crystal	case	theory	remark	result
gas-phase reaction NiCp2 + H2 → NiCpH + CpH	-	PBE0-D3(BJ)	not checked against measurements; the saddle lies below the separated products; oxidative addition wasn't searched	one-step activation enthalpy at 298 K relative to the separated reactants 143.0 kJ mol⁻¹; single-step activation entropy from isolated reactants at T = 298 K, p = 1 bar -91 J/(mol K)
vapor-phase reaction of allyl(cyclopentadienyl)nickel with Si2H6 yielding cyclopentadienylnickel hydride and CH2CHCH2SiH2SiH3	-	r2SCAN-D4//ωB97X-D3(BJ)	not checked against measurements; the saddle lies below the separated products; part of the path wasn't followed, so the barrier may be higher	Δ‡H at 298 K (singlet PES, referenced to separated reactants) 97.7 kJ mol⁻¹
reaction of GeCl4 with SiHCl3 to form GeCl3SiCl3 and HCl in the gas phase	-	PBE0-D3(BJ)//ωB97X-D3(BJ)	not checked against measurements	Δ‡H at 298 K (singlet PES, referenced to separated reactants) 239.7 kJ mol⁻¹
gas-phase reaction Mo(NMe2)5 → MoH(NMe2)4 + MeN=CH2	-	r2SCAN-D4//PBE0-D3(BJ)	not checked against measurements; the saddle lies below the separated products	Δ‡H at 298 K (one step) 124.1 kJ mol⁻¹
gas-phase reaction MoO2(Me-amd)2 + H2 → MoO2H(Me-amd) + HMe-amd	Me-amd: N,N'-dimethylacetamidinato	ωB97M-V//PBE0-D3(BJ)	not checked against measurements	one-step activation enthalpy at 298 K relative to the separated reactants 119.2 kJ mol⁻¹; Gibbs free energy of activation at 298 K and 1 bar (one step, relative to separated reactants) 159 kJ mol⁻¹; Gibbs free energy of activation at 500 K and 1 bar (one step, relative to separated reactants) 185 kJ mol⁻¹; Gibbs free energy of activation at 700 K and 1 bar (one step, relative to separated reactants) 213 kJ mol⁻¹
gas-phase ligand-exchange reaction GeCl4 + SiH3N(CH3)2 → GeCl3N(CH3)2 + SiH3Cl	-	PW6B95-D3(BJ)//ωB97X-D3(BJ)	not checked against measurements; part of the path wasn't followed, so the barrier may be higher	Δ‡H at 298 K (singlet PES, referenced to separated reactants) 50.9 kJ mol⁻¹
gas-phase proton-transfer reaction SiBr4 + HCl → SiBr3Cl + HBr	-	r2SCAN-D4//ωB97X-D3(BJ)	the same calculation in ωB97M-V missed its lab check on activation energies	Δ‡H at 298 K (singlet PES, referenced to separated reactants) 146.2 kJ mol⁻¹
gas-phase reaction Te(OtBu)2 + H2O → Te(OH)(OtBu) + tBuOH	-	PBE0-D3(BJ)//ωB97M-V	not checked against measurements; the barrier from the reactants' complex may be much higher	one-step activation enthalpy at 298 K relative to the separated reactants 52.2 kJ mol⁻¹
gas-phase reaction AsH2(NEt2) → AsH + HNEt2	-	PBE0-D3(BJ)	not checked against measurements; the products need a change of spin	Δ‡H at 298 K (one step) 163.4 kJ mol⁻¹; one-step activation entropy at 298 K and 1 bar -2 J/(mol K)
the gas-phase ligand exchange MoO2Br2 + AlH3 → MoH(O)2Br + AlH2Br	-	ωB97M-V//ωB97X-D3(BJ)	not checked against measurements; the saddle lies below the separated products	Δ‡H at 298 K (singlet PES, referenced to separated reactants) -75.7 kJ mol⁻¹
the gas-phase reaction Sc(Me-amd)3 → Sc(Me-amd)2(CH3) + CH3NCNCH3	Me-amd: N,N'-dimethylacetamidinate	optB88-vdW//PBE0-D3(BJ)	the same calculation in ωB97M-V missed its lab check on main-group barriers; the saddle lies below the separated products; a bond opens before this saddle, over an unknown barrier	one-step enthalpy of activation, 298 K 218.2 kJ mol⁻¹
gas-phase abstraction Ni(EtCp)2 + H → Ni(cyclo[C(CH2CH2)CHCHCHCH])(EtCp) + H2	-	PW6B95-D3(BJ)//ωB97X-D3(BJ)	the same calculation in ωB97M-V missed its lab check on activation energies; spin-contaminated; part of the path wasn't followed, so the barrier may be higher	activation enthalpy ΔH‡ at 298 K for the doublet pathway from isolated reactants 30.8 kJ mol⁻¹